Simulation summary

crystal  case  method  remark  result
a-SiO2 with a surface OH coverage of 4.1 per nm²  MoCl5 adsorbed on a full inhibitor layer of (3-aminopropyl)triethoxysilane (bound by APTES + H* → SiC7H18NO2* + C2H6O; 1.4 per nm²), 1.45 nm² supercell, gas pressure 10 Pa  transition-state theory on rev-vdW-DF2//r²SCAN+rVV10  not checked against measurements; one patch of a glass that a learned potential made; the slab has a lower form; with estimated vibrations  log10 θ_mol,eq (fractional, non-reactive) at 400 °C -8.9
Cu2O(100) with a bridging OH density of 5.6 nm⁻², as a model of the native oxide on Cu  bis(cyclopentadienyl)dimethylhafnium adsorbed, 1.43 nm² supercell, gas pressure 10 Pa  transition-state theory on optB88-vdW//r²SCAN+rVV10  not checked against measurements  log10 θ_mol,eq (fractional, non-reactive) at 250 °C -4.8
bare W(110)  Hf(NO3)4 adsorbed on a full inhibitor layer of aniline (bound by aniline → C6H6N* + ½ H2; 2.0 per nm²), less one molecule per cell,, 1.48 nm² cell, gas at 10 Pa  transition-state theory on rev-vdW-DF2//r²SCAN+rVV10  not checked against measurements; the adsorbed precursor is ionized, so this holds only at about one per cell; with estimated vibrations  log10 θ_mol,eq (fractional, non-reactive) at 250 °C -7.2
a-HfO2 with a surface OH coverage of 6.7 per nm²  methoxo(methyl)bis(methylcyclopentadienyl)hafnium adsorbed on a full inhibitor layer of acetic acid (bound by AcOH + OH* → C2H3O2* + H2O; 6.7 per nm²), less one molecule per cell,, 1.19 nm² supercell, gas pressure 10 Pa  transition-state theory on HSE06-D3(BJ)//r²SCAN+rVV10  not checked against measurements; one patch of a glass that a learned potential made; with estimated vibrations  log10 θ_mol,eq (fractional, non-reactive) at 250 °C -7.7
amorphous Si3N4 surface with 4.3 NH2 nm⁻² and 4.3 NH nm⁻²  bis(acetylacetonato)dioxomolybdenum adsorbed on a full inhibitor layer of acetic acid (bound by AcOH + NH2* → C2H3O2* + NH3; 4.3 per nm²), less one molecule per cell,, 1.16 nm² supercell, gas pressure 10 Pa  transition-state theory on r²SCAN+rVV10  not checked against measurements; crowded by its periodic images; one patch of a glass that a learned potential made; the slab has a lower form; with estimated vibrations  log10 θ_mol,eq (fractional, non-reactive) at 250 °C -5.4
clean Cu(111) surface  1,2-ethanedithiol adsorbed, 0.88 nm² supercell, gas pressure 10 Pa  transition-state theory on optB88-vdW//r²SCAN+rVV10  not checked against measurements  log10 θ_mol,eq (fractional, non-reactive) at 250 °C -4.4
clean Ru(0001) surface  tetrakis(tert-butoxo)hafnium adsorbed on a full inhibitor layer of acetylacetone (enol) (bound by Hacac → C5H7O2* + ½ H2; 2.5 per nm²), 1.57 nm² supercell, gas pressure 10 Pa  transition-state theory on optB88-vdW//r²SCAN+rVV10  not checked against measurements; with estimated vibrations  log10 θ_mol,eq (fractional, non-reactive) at 250 °C -3.6
a-Al2O3 with a surface OH coverage of 7.2 per nm²  GaCl3 adsorbed, 1.11 nm² supercell, gas pressure 10 Pa  transition-state theory on rev-vdW-DF2//r²SCAN+rVV10  not checked against measurements; includes a surface proton's move; one patch of a glass that a learned potential made; the slab has a lower form  log10 θ_mol,eq (fractional, non-reactive) at 250 °C 0.0
amorphous Ta2O5 with 4.7 OH per nm²  tricarbonyl(trimethylenemethane)ruthenium adsorbed on a full inhibitor layer of acetic acid (bound by AcOH + OH* → C2H3O2* + H2O; 3.9 per nm²), less one molecule per cell,, 1.27 nm² cell, gas at 10 Pa  transition-state theory on rev-vdW-DF2//r²SCAN+rVV10  not checked against measurements; one patch of a glass that a learned potential made; the slab has a lower form; with estimated vibrations  log10 θ_mol,eq (fractional, non-reactive) at 250 °C -4.8
clean TiN(100)  MoCl5 adsorbed on a full inhibitor layer of pyrrole (bound by pyrrole → C4H4N* + ½ H2; 3.9 per nm²), 1.78 nm² supercell, gas pressure 10 Pa  transition-state theory on rev-vdW-DF2//r²SCAN+rVV10  not checked against measurements; with estimated vibrations  log10 θ_mol,eq (fractional, non-reactive) at 400 °C -3.8
Si(100)-(2×1), with one OH and one H on each dimer, and every OH on the same side of the row  butanethiol adsorbed, 1.18 nm² cell, gas at 10 Pa  transition-state theory on HSE06-D3(BJ)//r²SCAN+rVV10  not checked against measurements  log10 θ_mol,eq (fractional, non-reactive) at 250 °C -7.7
clean Mo(110) surface  MoCl5 adsorbed on a full inhibitor layer of 2,2,6,6-tetramethyl-3,5-heptanedione (enol) (bound by Hthd → C11H19O2* + ½ H2; 1.3 per nm²), 1.54 nm² supercell, gas pressure 10 Pa  transition-state theory on optB88-vdW//r²SCAN+rVV10  not checked against measurements; its electronic state is in doubt; with estimated vibrations  log10 θ_mol,eq (fractional, non-reactive) at 400 °C 0.0
AlN(0001) with a mixed 3:1 NH2:NH3 termination, one group on every top Al atom  tricarbonyl(2,3-dimethylbutadiene)ruthenium adsorbed, 1.00 nm² supercell, gas pressure 10 Pa  transition-state theory on optB88-vdW//r²SCAN+rVV10  not checked against measurements; the polar slab has an unscreened field  log10 θ_mol,eq (fractional, non-reactive) at 250 °C -7.1